Computed values

the gas-phase dissociation TaCl3(NEtMe)⁻ → TaCl3⁻ + NEtMe was studied in ωB97M-V//ωB97X-D3(BJ) (remark: not checked against measurements; a ground state's spin is unsure; spin-contaminated), where its dissociation energy D_0 equals 3.59 eV.